First-principles data

Within SevenNet-l3i5 (machine-learned potential), Mn substituting for Mg (4-fold site) in Mg9Si5 (P63/m) (1 in 18) is found to have a substitutional energy of 0.42 eV. A Bi atom occupying a Pb lattice site (next to 3 S and 3 Se) in Pb4 S2 Se1 Te1 (No. 166) (1 in 16) was studied in GGA-PBEsol, where its substitutional energy equals 0.81 eV. A Se atom occupying an I lattice site (5-fold site) in CsCaI3 (caesium calcium iodide) (No. 63) (1 in 18) was studied in BEEF-vdW (remark: doubtful: it includes the strain energy of another functional's geometry), where its substitutional energy equals 1.99 eV. A P atom occupying a S lattice site (next to 1 Co and 3 Cr) in Co1 Cr4 Ga1 S8 (No. 216) (1 in 32) was studied in GGA-PBEsol (remark: doubtful), where its substitutional energy equals -0.88 eV. A C atom occupying an O lattice site in Ca3 O1 Si1 (No. 74) (1 in 6) was studied in DFT-LDA (remark: doubtful: it includes the strain energy of another functional's geometry), where its substitutional energy equals 8.94 eV. Within SevenNet-l3i5 (machine-learned potential), Pd substituting for Cu in MgHfCu4 (F-43m) (1 in 16) is found to have a substitutional energy of -0.79 eV. Within DFT-LDA, a C atom occupying a N lattice site (6-fold site) in Hf1 N2 Zn1 (No. 156) (1 in 18) (remark: doubtful: it includes the strain energy of another functional's geometry) is found to have a substitutional energy of 4.07 eV. A Pb atom occupying an In lattice site in Bi2 In2 Te5 (No. 164) (1 in 8) was studied in DFT-LDA (remark: doubtful: it includes the strain energy of another functional's geometry), where its substitutional energy equals 0.06 eV. Within SevenNet-l3i5 (machine-learned potential), a N atom occupying an O lattice site in infinite-layer CaCuO2 (1 in 16) is found to have a substitutional energy of 4.01 eV. A Pd atom occupying a Be lattice site in wurtzite-derived beryllium silicon nitride (1 in 8) was studied in DFT-LDA (remark: doubtful: it includes the strain energy of another functional's geometry), where its substitutional energy equals 6.92 eV. Within GGA-PBEsol, Hf substituting for Zr in ZrNb2CN2 (P-3m1) (1 in 4) is found to have a substitutional energy of 0.06 eV. An As atom occupying a Te lattice site (site 1 of 3) in Al4 Ga4 Se5 Te3 (No. 156) (1 in 9) was studied in r2SCAN+rVV10 (remark: doubtful: it includes the strain energy of another functional's geometry), where its substitutional energy equals 0.96 eV. Cu substituting for Fe in Li2FeSiO4 (Pmn21) (1 in 4) was studied in HSE (remark: doubtful: it includes the strain energy of another functional's geometry), where its substitutional energy equals 2.58 eV. Within PET-OMAD-S (machine-learned potential), Ag substituting for Cu (10-fold site) in Ir2Cu3Al5 (C2/m) (1 in 12) is found to have a substitutional energy of 0.47 eV. Within r²SCAN, Fe substituting for In (6-fold site) in Pt2In3 (P-3m1) (1 in 18) (remark: doubtful) is found to have a substitutional energy of 1.02 eV. A Se atom occupying an O lattice site in rhombohedral barium bismuth oxide (1 in 18) was studied in r²SCAN, where its substitutional energy equals 2.86 eV. Nb substituting for Ba in cubic BaSnO3 (Pm-3m) (1 in 8) was studied in GGA-PBEsol, where its substitutional energy equals 4.68 eV. Within PET-OMAD-S+D3(BJ) (machine-learned potential), a P atom occupying a S lattice site (next to 4 Cd) in Cd4 Mg1 S2 Se3 (No. 8) (1 in 6) is found to have a substitutional energy of 2.24 eV. Within HSE, Re substituting for Sb (5-fold site) in stibnite Sb2S3 (Pnma) (1 in 16) (remark: doubtful: it includes the strain energy of another functional's geometry) is found to have a substitutional energy of 1.36 eV. A Bi atom occupying a W lattice site (site 1 of 3) in N4 V1 W3 (No. 25) (1 in 12) was studied in DFT-LDA (remark: doubtful: it includes the strain energy of another functional's geometry), where its substitutional energy equals 5.36 eV. A Ti atom occupying a Hf lattice site (14-fold site) in Hf2 Pt1 (No. 227) (1 in 16) was studied in GGA-PBEsol, where its substitutional energy equals 0.23 eV. Within HSE, a vanadium atom occupying a Sc lattice site in wolframite-type scandium orthoniobate (1 in 4) is found to have a substitutional energy of 2.74 eV. A Pb atom occupying an In lattice site (site 1 of 2) in Ga2 In2 Se1 Te3 (No. 156) (1 in 8) was studied in rev-vdW-DF2, where its substitutional energy equals 0.81 eV. Within r2SCAN+rVV10, a Zn atom occupying an Al lattice site in Al1 Co2 Fe1 (No. 225) (1 in 8) is found to have a substitutional energy of 1.46 eV.